Within DFT (r2SCAN), the (N$_{Si}$ + Ni$_{i}$) complex in diamond cubic elemental silicon (net spin 1 μB at charge 0 and 0 μB at charge -1) (remark: such barriers missed their lab check, and real ones can be far lower) is found to have a Marcus capture barrier (electron capture at charge 0) of 0.31 eV and a Marcus capture barrier (hole capture at charge -1) of 0.10 eV.
Within hybrid DFT (HSE06), Ga on Si's site in 3C-SiC in F-43m (net spin 1 μB at charge 0 and 0 μB at charge -1) (remark: from an extrapolated curve; such barriers missed their lab check, and real ones can be far lower) is found to have a Marcus capture barrier (electron capture at charge 0) of 2.36 eV, a classical capture barrier from the configuration-coordinate curves (hole capture at charge -1) of 0.00 eV and a Marcus capture barrier (hole capture at charge -1) of 0.00 eV.
Re$_{Al}$ in 2H-aluminium nitride (net spin 0 μB at charge 0 and 1 μB at charge -1, in a metastable form at charge -1) was studied in HISS (remark: such barriers missed their lab check, and real ones can be far lower), where its Marcus capture barrier (electron capture at charge 0) equals 0.15 eV.
The (V$_{Hf}$ + H$_{i}$) complex in monoclinic hafnium(IV) oxide (net spin 1 μB at charge 0 and 0 μB at charge -1) was studied in hybrid DFT (HSE06) (remark: the host also self-traps holes; such barriers missed their lab check, and real ones can be far lower), where its Marcus capture barrier (hole capture at charge -1) equals 0.01 eV.